SrRuF6 in C2, #5 was studied in r²SCAN, where its vibrational Helmholtz free energy at 50 K equals 50 meV atom⁻¹, its vibrational Helmholtz free energy at 100 K equals 47 meV atom⁻¹, its vibrational Helmholtz free energy at 200 K equals 32 meV atom⁻¹, its vibrational Helmholtz free energy at 298 K equals 9 meV atom⁻¹, its vibrational Helmholtz free energy at 600 K equals -103 meV atom⁻¹ and its vibrational Helmholtz free energy at 1000 K equals -308 meV atom⁻¹.
Within r²SCAN, Cs2CuF4 in Cmce, #64 is found to have a vibrational Helmholtz free energy at 50 K of 34 meV atom⁻¹, a vibrational Helmholtz free energy at 100 K of 29 meV atom⁻¹, a vibrational Helmholtz free energy at 200 K of 8 meV atom⁻¹, a vibrational Helmholtz free energy at 298 K of -24 meV atom⁻¹, a vibrational Helmholtz free energy at 600 K of -162 meV atom⁻¹ and a vibrational Helmholtz free energy at 1000 K of -404 meV atom⁻¹.
Ba2PdF6 in Cmce, #64 was studied in r²SCAN, where its vibrational Helmholtz free energy at 50 K equals 39 meV atom⁻¹, its vibrational Helmholtz free energy at 100 K equals 35 meV atom⁻¹, its vibrational Helmholtz free energy at 200 K equals 17 meV atom⁻¹, its vibrational Helmholtz free energy at 298 K equals -11 meV atom⁻¹, its vibrational Helmholtz free energy at 600 K equals -137 meV atom⁻¹ and its vibrational Helmholtz free energy at 1000 K equals -362 meV atom⁻¹.
TaFeRuGa in F-43m, #216 was studied in r²SCAN, where its vibrational Helmholtz free energy at 50 K equals 37 meV atom⁻¹, its vibrational Helmholtz free energy at 100 K equals 34 meV atom⁻¹, its vibrational Helmholtz free energy at 200 K equals 20 meV atom⁻¹, its vibrational Helmholtz free energy at 298 K equals -4 meV atom⁻¹, its vibrational Helmholtz free energy at 600 K equals -122 meV atom⁻¹ and its vibrational Helmholtz free energy at 1000 K equals -337 meV atom⁻¹.
Zr3O in P6322 was studied in r²SCAN, where its vibrational Helmholtz free energy at 50 K equals 42 meV atom⁻¹, its vibrational Helmholtz free energy at 100 K equals 39 meV atom⁻¹, its vibrational Helmholtz free energy at 200 K equals 25 meV atom⁻¹, its vibrational Helmholtz free energy at 298 K equals 1 meV atom⁻¹, its vibrational Helmholtz free energy at 600 K equals -114 meV atom⁻¹ and its vibrational Helmholtz free energy at 1000 K equals -325 meV atom⁻¹.
CH3NH3F in R3m, #160 was studied in r2SCAN+rVV10, where its vibrational Helmholtz free energy at 50 K equals 246 meV atom⁻¹, its vibrational Helmholtz free energy at 100 K equals 245 meV atom⁻¹, its vibrational Helmholtz free energy at 200 K equals 238 meV atom⁻¹, its vibrational Helmholtz free energy at 298 K equals 228 meV atom⁻¹, its vibrational Helmholtz free energy at 600 K equals 181 meV atom⁻¹ and its vibrational Helmholtz free energy at 1000 K equals 85 meV atom⁻¹.
Ni3Te2 in P21/m was studied in r²SCAN, where its vibrational Helmholtz free energy at 50 K equals 26 meV atom⁻¹, its vibrational Helmholtz free energy at 100 K equals 22 meV atom⁻¹, its vibrational Helmholtz free energy at 200 K equals 0.0 meV atom⁻¹, its vibrational Helmholtz free energy at 298 K equals -33 meV atom⁻¹, its vibrational Helmholtz free energy at 600 K equals -178 meV atom⁻¹ and its vibrational Helmholtz free energy at 1000 K equals -429 meV atom⁻¹.
BaCaMnTe3 in Pnma, #62 was studied in r2SCAN+rVV10, where its vibrational Helmholtz free energy at 50 K equals 18 meV atom⁻¹, its vibrational Helmholtz free energy at 100 K equals 10 meV atom⁻¹, its vibrational Helmholtz free energy at 200 K equals -19 meV atom⁻¹, its vibrational Helmholtz free energy at 298 K equals -61 meV atom⁻¹, its vibrational Helmholtz free energy at 600 K equals -233 meV atom⁻¹ and its vibrational Helmholtz free energy at 1000 K equals -520 meV atom⁻¹.
Within r2SCAN+rVV10, AgGaSe2 (silver gallium diselenide) in P-4m2, #115 is found to have a vibrational Helmholtz free energy at 50 K of 24 meV atom⁻¹, a vibrational Helmholtz free energy at 100 K of 17 meV atom⁻¹, a vibrational Helmholtz free energy at 200 K of -9 meV atom⁻¹, a vibrational Helmholtz free energy at 298 K of -47 meV atom⁻¹, a vibrational Helmholtz free energy at 600 K of -205 meV atom⁻¹ and a vibrational Helmholtz free energy at 1000 K of -475 meV atom⁻¹.
ZrTi7N8 in Fm-3m, #225 was studied in r²SCAN, where its vibrational Helmholtz free energy at 50 K equals 71 meV atom⁻¹, its vibrational Helmholtz free energy at 100 K equals 70 meV atom⁻¹, its vibrational Helmholtz free energy at 200 K equals 64 meV atom⁻¹, its vibrational Helmholtz free energy at 298 K equals 51 meV atom⁻¹, its vibrational Helmholtz free energy at 600 K equals -25 meV atom⁻¹ and its vibrational Helmholtz free energy at 1000 K equals -180 meV atom⁻¹.
Within r²SCAN, AlCr5S8 in F-43m, #216 is found to have a vibrational Helmholtz free energy at 50 K of 47 meV atom⁻¹, a vibrational Helmholtz free energy at 100 K of 46 meV atom⁻¹, a vibrational Helmholtz free energy at 200 K of 35 meV atom⁻¹, a vibrational Helmholtz free energy at 298 K of 15 meV atom⁻¹, a vibrational Helmholtz free energy at 600 K of -87 meV atom⁻¹ and a vibrational Helmholtz free energy at 1000 K of -280 meV atom⁻¹.
Mg6Cu16Si7 in Fm-3m, #225 was studied in r²SCAN, where its vibrational Helmholtz free energy at 50 K equals 37 meV atom⁻¹, its vibrational Helmholtz free energy at 100 K equals 34 meV atom⁻¹, its vibrational Helmholtz free energy at 200 K equals 19 meV atom⁻¹, its vibrational Helmholtz free energy at 298 K equals -7 meV atom⁻¹, its vibrational Helmholtz free energy at 600 K equals -128 meV atom⁻¹ and its vibrational Helmholtz free energy at 1000 K equals -347 meV atom⁻¹.
InCl3 in C2/m was studied in r2SCAN+rVV10, where its vibrational Helmholtz free energy at 50 K equals 30 meV atom⁻¹, its vibrational Helmholtz free energy at 100 K equals 26 meV atom⁻¹, its vibrational Helmholtz free energy at 200 K equals 5 meV atom⁻¹, its vibrational Helmholtz free energy at 298 K equals -27 meV atom⁻¹, its vibrational Helmholtz free energy at 600 K equals -166 meV atom⁻¹ and its vibrational Helmholtz free energy at 1000 K equals -411 meV atom⁻¹.
Bi2InS4Cl in C2/m, #12 was studied in r2SCAN+rVV10, where its vibrational Helmholtz free energy at 50 K equals 30 meV atom⁻¹, its vibrational Helmholtz free energy at 100 K equals 24 meV atom⁻¹, its vibrational Helmholtz free energy at 200 K equals 2 meV atom⁻¹, its vibrational Helmholtz free energy at 298 K equals -31 meV atom⁻¹, its vibrational Helmholtz free energy at 600 K equals -175 meV atom⁻¹ and its vibrational Helmholtz free energy at 1000 K equals -424 meV atom⁻¹.
Within r2SCAN+rVV10, Ba2ZnSb2 in Cmc21, #36 is found to have a vibrational Helmholtz free energy at 50 K of 16 meV atom⁻¹, a vibrational Helmholtz free energy at 100 K of 8 meV atom⁻¹, a vibrational Helmholtz free energy at 200 K of -23 meV atom⁻¹, a vibrational Helmholtz free energy at 298 K of -67 meV atom⁻¹, a vibrational Helmholtz free energy at 600 K of -244 meV atom⁻¹ and a vibrational Helmholtz free energy at 1000 K of -539 meV atom⁻¹.
Within r2SCAN+rVV10, Tl2HfSe3 in P21/m, #11 is found to have a vibrational Helmholtz free energy at 50 K of 16 meV atom⁻¹, a vibrational Helmholtz free energy at 100 K of 7 meV atom⁻¹, a vibrational Helmholtz free energy at 200 K of -26 meV atom⁻¹, a vibrational Helmholtz free energy at 298 K of -70 meV atom⁻¹, a vibrational Helmholtz free energy at 600 K of -251 meV atom⁻¹ and a vibrational Helmholtz free energy at 1000 K of -551 meV atom⁻¹.
BaCdPF in P4/nmm, #129 was studied in r²SCAN, where its vibrational Helmholtz free energy at 50 K equals 29 meV atom⁻¹, its vibrational Helmholtz free energy at 100 K equals 24 meV atom⁻¹, its vibrational Helmholtz free energy at 200 K equals 3 meV atom⁻¹, its vibrational Helmholtz free energy at 298 K equals -30 meV atom⁻¹, its vibrational Helmholtz free energy at 600 K equals -171 meV atom⁻¹ and its vibrational Helmholtz free energy at 1000 K equals -419 meV atom⁻¹.
Sr6MnIn(BO3)6 in P-1, #2 was studied in r2SCAN+U, where its vibrational Helmholtz free energy at 50 K equals 88 meV atom⁻¹, its vibrational Helmholtz free energy at 100 K equals 86 meV atom⁻¹, its vibrational Helmholtz free energy at 200 K equals 77 meV atom⁻¹, its vibrational Helmholtz free energy at 298 K equals 61 meV atom⁻¹, its vibrational Helmholtz free energy at 600 K equals -19 meV atom⁻¹ and its vibrational Helmholtz free energy at 1000 K equals -177 meV atom⁻¹.
Within r²SCAN, rhombohedral Cr2Se3 in R-3 is found to have a vibrational Helmholtz free energy at 50 K of 33 meV atom⁻¹, a vibrational Helmholtz free energy at 100 K of 29 meV atom⁻¹, a vibrational Helmholtz free energy at 200 K of 12 meV atom⁻¹, a vibrational Helmholtz free energy at 298 K of -16 meV atom⁻¹, a vibrational Helmholtz free energy at 600 K of -144 meV atom⁻¹ and a vibrational Helmholtz free energy at 1000 K of -373 meV atom⁻¹.
ZnCoF6 in R-3 was studied in r2SCAN+U, where its vibrational Helmholtz free energy at 50 K equals 59 meV atom⁻¹, its vibrational Helmholtz free energy at 100 K equals 57 meV atom⁻¹, its vibrational Helmholtz free energy at 200 K equals 47 meV atom⁻¹, its vibrational Helmholtz free energy at 298 K equals 28 meV atom⁻¹, its vibrational Helmholtz free energy at 600 K equals -65 meV atom⁻¹ and its vibrational Helmholtz free energy at 1000 K equals -246 meV atom⁻¹.
Within r²SCAN, Ba3CaSn2 in Ibam, #72 is found to have a vibrational Helmholtz free energy at 50 K of 14 meV atom⁻¹, a vibrational Helmholtz free energy at 100 K of 4 meV atom⁻¹, a vibrational Helmholtz free energy at 200 K of -30 meV atom⁻¹, a vibrational Helmholtz free energy at 298 K of -77 meV atom⁻¹, a vibrational Helmholtz free energy at 600 K of -264 meV atom⁻¹ and a vibrational Helmholtz free energy at 1000 K of -572 meV atom⁻¹.
BaGd2S4 in Pnma was studied in r2SCAN+rVV10, where its vibrational Helmholtz free energy at 50 K equals 31 meV atom⁻¹, its vibrational Helmholtz free energy at 100 K equals 27 meV atom⁻¹, its vibrational Helmholtz free energy at 200 K equals 7 meV atom⁻¹, its vibrational Helmholtz free energy at 298 K equals -23 meV atom⁻¹, its vibrational Helmholtz free energy at 600 K equals -159 meV atom⁻¹ and its vibrational Helmholtz free energy at 1000 K equals -398 meV atom⁻¹.
Within r²SCAN, Rb2TiTeO6 in R3 is found to have a vibrational Helmholtz free energy at 50 K of 62 meV atom⁻¹, a vibrational Helmholtz free energy at 100 K of 60 meV atom⁻¹, a vibrational Helmholtz free energy at 200 K of 48 meV atom⁻¹, a vibrational Helmholtz free energy at 298 K of 28 meV atom⁻¹, a vibrational Helmholtz free energy at 600 K of -69 meV atom⁻¹ and a vibrational Helmholtz free energy at 1000 K of -253 meV atom⁻¹.
TiSe3 (titanium triselenide) in P21/m, #11 was studied in r2SCAN+rVV10, where its vibrational Helmholtz free energy at 50 K equals 30 meV atom⁻¹, its vibrational Helmholtz free energy at 100 K equals 26 meV atom⁻¹, its vibrational Helmholtz free energy at 200 K equals 6 meV atom⁻¹, its vibrational Helmholtz free energy at 298 K equals -25 meV atom⁻¹, its vibrational Helmholtz free energy at 600 K equals -163 meV atom⁻¹ and its vibrational Helmholtz free energy at 1000 K equals -406 meV atom⁻¹.